Calculated properties

Hf3Ge (space group Pm-3m) / PBEsol / V/N: 19.2 Å3/atom
LiAgGa2Se4 (space group I-4) / PBEsol / V/N: 23.6 Å3/atom
SnCaCl4 (space group C2/m) / rVV10 / V/N: 28.7 Å3/atom
ZrTiTe4 (space group C2/m), at 3 GPa / HSE06+D3(BJ) / V/N: 24.6 Å3/atom